We ran PBEsol ΔSCF on r²SCAN+rVV10 geometries on a surface N atom (bonded to 3 Al, and to Ru of the adsorbate; level with the adsorbate-free surface's top heavy atom; one of 2 alike) beside adsorbed RuCp2 (with a ligand detached from its metal) on bare AlN(10-10) surface (coverage 1.08 per nm²) (remark: its lab check passed, but had no case like this; partly dissociated, with a bond stretched by over 18%) and found that its binding energy offset of the nitrogen 1s photoemission peak from the substrate's own peak is -0.26 eV.
We ran HSE06 ΔSCF on an N atom (bonded to 1 Si at 1.89 Å and 3 Ga at 1.97 to 1.98 Å; bonded to the added Si; 1.6 Å into the GaN from the interface at the Ga face (0001) of GaN) at a Ga dangling bond (backed by three N) with Si in place of the Ga (charge 0; 0.7 Å into the GaN from the interface at the Ga face (0001) of GaN) in a stack of Al₂SiO₅ film on the GaN(0001) substrate (remark: atoms' shifts narrowly missed their lab check; one small model of the interface) and found that its N 1s binding energy shift referenced to the average in the interior of defect-free GaN is 0.10 eV.
When an N atom (in C9H17HfN2; bonded to 2 C and Hf; accepting an H bond from O; one of 2 alike) of the adsorbed product of the step O-H* + HfCp(NMe2)3 → O-Hf(C5H5)(NMe2)2* + HNMe2 on hydroxylated α-cristobalite SiO₂(101) (single silanols, 4.9 OH/nm²) (coverage 0.61 per nm²) is calculated with r²SCAN ΔSCF on r²SCAN+rVV10 geometries (remark: not checked against measurements; the product may have lower forms), the core-level N 1s binding-energy shift relative to N bonded to 2 C and Hf in gaseous HfCp(NMe2)3, a mean over 3 such atoms is 0.64 eV, the initial-state component of the N 1s core-level shift (CLS) with respect to N bonded to 2 C and Hf in the free HfCp(NMe2)3 molecule, averaged over the 3 such atoms is 1.11 eV and the relaxation contribution to the N 1s BE shift relative to N bonded to 2 C and Hf in the free HfCp(NMe2)3 molecule, a mean over 3 such atoms is -0.47 eV.
When a nearest-neighbor Fᵢ–Be(Ga) pair in wurtzite GaN (P6₃mc) (charge 0, atom: N with 1 F at 1.54 Å and 3 Ga at 1.94 to 2.00 Å, 1.5 Å from the defect) is calculated with r²SCAN ΔSCF (remark: such values missed their lab check; less sure, as charge may have moved towards the hole), the N 1s core-level shift relative to the perfect crystal is 1.89 eV and the screening contribution to the N 1s binding-energy shift with respect to the pristine crystal is -0.28 eV.
We ran PBEsol ΔSCF on HSE06 geometries on an N atom (bonded to 3 Si at 1.70 to 1.77 Å; 5.2 Å from the defect's centre; 4.0 Å into the amorphous Si3N4 from the interface at the metal face (0001) of Al0.25Ga0.75N) at an N vacancy (charge -1; 1.2 Å into the amorphous Si3N4 from the interface at the metal face (0001) of Al0.25Ga0.75N) in a stack of Al₀.₂₅Ga₀.₇₅N with Si₃N₄ films on its polar faces (remark: atoms' shifts narrowly missed their lab check; one small model of the interface) and found that its N 1s CLS vs. the same atom with the defect absent is -0.29 eV, its initial-state part of the defect-induced N 1s BE shift (same atom, with vs. without the defect) is -0.29 eV and its N 1s ΔBE, final-state part (with defect minus without, same atom) is 0.00 eV.
When an N atom (in C6H18HfN3; bonded to 2 C and Hf; accepting an H bond from N; one of 3 alike) of the adsorbed product of the step N-H* + Hf(NMe2)4 → N-Hf(NMe2)3* + HNMe2 on θ-TaN(0001), with a full layer of NH in the places of the next N (coverage 1.12 per nm²) is calculated with PBEsol ΔSCF on r²SCAN+rVV10 geometries (remark: not checked against measurements; an idealized termination; the program warned about the relaxation's electronic state; the slab is probably too thin, so it may be 0.4 eV off; the product may have lower forms), the vacuum-referenced N 1s binding-energy shift (work function of the adsorbate-free surface added) vs. N bonded to 2 C and Hf in gas-phase tetrakis(dimethylamino)hafnium is -2.54 eV.
We ran all-electron r²SCAN ΔSCF on r²SCAN+rVV10 geometries on an N atom (bonded to H and 2 B; one of 3 alike) of gaseous borazine (isolated molecule) and found that its ΔE_B(N 1s) relative to N bound to 3 H in NH₃(g) is -0.99 eV.
When an N atom (in H3N2; bonded to H and N, and to Ti of the surface; accepting an H bond from O) of the adsorbed product of the step N2H4 → NHNH2* + H* (N2H4 dissociates at a bond to H) on clean (110) face of TiO₂ in the rutile structure (coverage 0.87 per nm²) is calculated with r²SCAN ΔSCF on r²SCAN+rVV10 geometries (remark: not checked against measurements; the product may have lower forms), the N 1s binding energy minus that of N bonded to 2 H and N in gaseous N₂H₄ is -1.66 eV, the ΔBE_initial-state(N 1s) vs. N bonded to 2 H and N in N₂H₄(g) is 1.48 eV and the ΔBE_final-state(N 1s) vs. N bonded to 2 H and N in N₂H₄(g) is -3.14 eV.
We ran r²SCAN ΔSCF on r²SCAN+rVV10 geometries on an N atom (in C8H24N4Ta; bonded to 2 C and Ta; N-C 1.44 to 1.45 Å, N-Ta 2.03 Å) of reacted Ta(NMe2)5 (split into C8H24N4Ta (on Si and Ti) and C2H6N (on Ti)) on clean C54 TiSi₂(001) surface (coverage 0.64 per nm²) (remark: not checked against measurements; the thin slab distorts; the surface is metastable, as it has a lower form; other products may be lower) and found that its core-level N 1s binding-energy shift (relative to N bonded to 2 C and Ta in gaseous Ta(NMe2)5, a mean over 5 such atoms, after adding the adsorbate-free surface's work function) is -1.06 eV, its initial-state part of the N 1s shift (relative to N bonded to 2 C and Ta in gaseous Ta(NMe2)5, a mean over 5 such atoms, after adding the adsorbate-free surface's work function) is 0.74 eV and its final-state (screening) part of the N 1s shift (relative to N bonded to 2 C and Ta in gaseous Ta(NMe2)5, a mean over 5 such atoms, after adding the adsorbate-free surface's work function) is -1.80 eV.
We ran HSE06 ΔSCF on an N atom (bonded to 4 Ga at 1.91 to 1.99 Å; 2.3 Å from the defect's centre; 3.6 Å into the GaN from the interface at the N face (000-1) of GaN) at interstitial H (charge -1; 2.3 Å into the GaN from the interface at the N face (000-1) of GaN) in a stack of pseudomorphic Al0.25Ga0.75N on GaN(0001) (remark: atoms' shifts narrowly missed their lab check; one small model of the interface; the alloy is an ordered stand-in) and found that its N 1s CLS vs. the same atom with the defect absent is -0.60 eV.
When an N atom (bonded to 5 Ti at 2.06 to 2.10 Å; 3.0 Å from the defect's centre; 4.3 Å into the electrode from the electrode's other outer plane) at an N vacancy (4.3 Å into the electrode from the electrode's outer plane) in a stack of TiN(001)/a-HfO₂/TiN(001) (+5.2 O/nm²) is calculated with PBEsol ΔSCF on r²SCAN geometries (remark: atoms' shifts narrowly missed their lab check; one small model of the interface; the stack has a lower, rebuilt form; includes a wider rearrangement of the stack), the N 1s CLS vs. the same atom with the defect absent is -0.65 eV, the initial-state part of the defect-induced N 1s BE shift (same atom, with vs. without the defect) is -0.54 eV and the N 1s ΔBE, final-state part (with defect minus without, same atom) is -0.11 eV.
We ran HSE06 ΔSCF on r²SCAN+rVV10 geometries on an N atom (in C3H10NOSn; bonded to 2 C and Sn, and to Ga of the surface) of the adsorbed product of the step O-SnMe(NMe2)2* + H2O → O-SnMe(NMe2)(OH)* + HNMe2 (earlier: SnMe(NMe2)3 binds at O-H and loses NMe2 as HNMe2) on a-InGaZnO₄ with OH coverage of 6.9 nm⁻² (coverage 0.86 per nm²) (remark: not checked against measurements; one small patch, and a learned potential made the glass; the surface is metastable, as it has a lower form; the product may have lower forms) and found that its core-level N 1s binding-energy shift (relative to N bonded to 2 C and Sn in gaseous SnMe(NMe2)3) is 0.74 eV.